Within vdW-DF-C09, BaCoO2 in P3121, no. 152 is found to have a largest local spin magnetic moment μ_spin of 2.397 μ_B.

S substituting for B in AlB2-type MgB2 in P6/mmm (1 in 48) was studied in r2SCAN+SOC, where its mean density of states in a window of roughly ±0.4 eV centred on E_F equals 0.198 states/eV per atom.

A neutral O vacancy (V_O) in Sr5Cu2O8 in I4/mmm, no. 139 (45-atom supercell) was studied in PBE0 (remark: doubtful: a hybrid seldom loses a moment, so this one has probably kept a false state from its start), where its computed largest energy gap near the Fermi level equals 1.758 eV, its computed HOMO-LUMO gap equals 1.758 eV, its cell spin magnetic moment equals 0.000 μ_B and its largest local spin magnetic moment μ_spin equals 0.665 μ_B.

A neutral Li interstitial in RbMgBO3 in P213 (24-atom cell) was studied in r2SCAN+SOC, where its cell spin magnetic moment equals 0.997 μ_B, its largest local spin magnetic moment μ_spin equals 0.097 μ_B and its maximum on-site orbital magnetic moment (absolute value) equals 0.000 μ_B.

AgZnCdAlS4 in I-4 was studied in PET-OMat-S (machine-learned potential), where its formation energy per atom equals -0.75 eV per atom.

The (100) surface plane of In2Se5 in I4/m, no. 87 (d_slab = 10.9 Å) was studied in DFT-r2SCAN, where its average nearest-neighbor distance equals 2.548 Å, its separation of the film's two opposite outermost atomic planes equals 10.49 Å and its minimum nearest-neighbour distance equals 2.386 Å.

Within SevenNet-l3i5 (machine-learned potential), Rh3Sn4 in C2/m, no. 12 is found to have a softest optical mode frequency at q = 0 (negative if unstable) of 57.88 cm-1.

Within DFT-r2SCAN, Mn4FeNi15 in P4/mmm, no. 123 is found to have a formation energy per atom of -0.20 eV per atom.